{"compound": "Y6Bi5Te7", "space_group": "C222", "method": "r2SCAN+rVV10", "K_0 [GPa]": 64}
{"compound": "Ta9B8", "space_group": "I-4m2", "method": "r2SCAN meta-GGA", "K_0 [GPa]": 293}
{"compound": "Al4Ge3O12", "space_group": "C2/m", "method": "r2SCAN meta-GGA", "K_0 [GPa]": 208}
{"compound": "Na3Li3As2", "space_group": "P-3m1", "method": "r2SCAN meta-GGA", "K_0 [GPa]": 30}